r²SCAN predicts that Nd-doped polar orthorhombic ZrO2 (Pca2₁) with Nd on 6.25% of cation sites and charge-compensating vacancies on 1.56% of O sites (film orientation (111), biaxial strain 0%, one Zr30Nd2O63 SQS, switching path: uniform, via Pbcm, oxygen through the cation planes) (remark: not checked against measurements) has an energy barrier for polarization reversal of 136.7 meV per formula unit, a reaction energy of polarization switching, E_final − E_initial, without dopant rearrangement of 4.5 meV per formula unit and a half the switched polarization along c of 67.3 μC/cm2. r2SCAN with a full core hole gives an O atom (neighbours In at 2.09 Å (which has 5 O), In at 2.11 Å (6 O), In at 2.15 Å (6 O)) in amorphous oxide of In and Zn in the atomic ratio 5:1 (quenched sample no. 4, free of defects, convolved with a 1 eV broadening function, energies calibrated on the observed peak of ZnO) (remark: such values missed their lab check; a learned potential made the glass) an O K-edge absorption onset at a cross section of 0.25 Mb of 530.88 eV, an absorption-weighted mean photon energy ⟨E⟩ at the O K edge from 528 to 548 eV of 538.18 eV, an O K-edge XANES peak energy (peak 1 of 3) of 533.3 eV, an energy of the 2nd of 3 maxima in the oxygen K-edge X-ray absorption spectrum of 538.2 eV and an O K-edge XANES peak position (peak 3 of 3) of 539.7 eV. PBEsol on r2SCAN geometries gives an extra In atom in amorphous Zn2SiO4 (charge +1, Fermi level at mid-gap, mean over cells' lowest sites) (remark: not checked against measurements; a learned potential made the glass) a solution energy referenced to bulk In of -0.37 eV and an E_sol (ref. free In atom) of -3.10 eV. RPBE+D4 gives Zn at the coincidence interface of Mo(110) with two sheets of graphene (one solute atom per 1.12 nm², matched at 16:22 surface cells, rotated by 6.2°, graphene strained by -0.1% and -2.6%) (remark: the same calculation in r2SCAN missed its lab check; an idealized interface, with no sites tried inside the graphene; its dispersion energy is unsure; its electronic state is unsure) a change in Griffith work of interfacial separation per solute atom (Rice-Wang, negative if embrittling), solute on the molybdenum fracture surface of -0.32 eV. LAK on r2SCAN geometries predicts that bulk ZnO (P63mc) in which vanadium occupies 2.78% of the zinc positions (impurity density 1.2×10²¹ cm⁻³) (neutral dopants in a periodic supercell, undoped r2SCAN lattice parameters, without SOC) (remark: the same calculation in HSE06 missed its lab check) has a calculated electron-induced band gap change in the pristine host (jellium model, equal carrier density) of -0.009 eV, an increase in the optical gap ΔE_g,opt (undoped host, equal electron density in jellium) of 1.313 eV, an electron optical effective mass (undoped host, same electron concentration, jellium background) of 0.469 m_0 and an unscreened plasma energy E_p of the undoped host with an equal conduction-electron density on a uniform positive background of 1.86 eV. binary-encounter-Bethe (BEB) theory on G0W0 levels//ωB97X-D3(BJ) predicts that gaseous SiH3(NiPr2) (name: (diisopropylamino)silane (DIPAS)) (remark: not checked against measurements) has a σ_ion (total, electron impact, 10 eV) of 0.264 Å², a σ_ion (total, electron impact, 12 eV) of 0.656 Å², a σ_ion (total, electron impact, 15 eV) of 3.05 Å², a σ_ion (total, electron impact, 20 eV) of 8.71 Å², a σ_ion (total, electron impact, 30 eV) of 16.9 Å² and a σ_ion (total, electron impact, 50 eV) of 23.2 Å². RPBE on rescaled r2SCAN geometries gives a free-standing 1.24 nm thick (100) film of Nb-Al compound Nb3Al (Pm-3n) (9 atomic layers thick, with two Al/Nb-terminated surfaces) (remark: functionals differ widely on its moments) a DOS at E_F of 1.34 states/(eV atom). r²SCAN gives a Zn atom (bonded to 4 O; 3.28 Å from the defect) at interstitial H (charge -1; as H on metal; nearest metals Ga at 1.6 Å, Zn at 2.1 Å, Ga at 2.3 Å, Ga at 2.9 Å and Ga at 3.1 Å) in amorphous oxide of Ga and Zn in the atomic ratio 2:1 (remark: not checked against measurements; a learned potential made the glass; usually not the lowest form at this charge; includes a lasting rearrangement of the glass; without the cell's charged background, about 0.2 eV higher per unit of positive charge; with the core hole its sign may differ) a Zn 1s binding energy shift without final-state effects, relative to the Zn average in the defect-free film of -0.33 eV and an initial-state Zn 1s core-level binding energy shift relative to the same atom in the defect-free structure of 0.26 eV.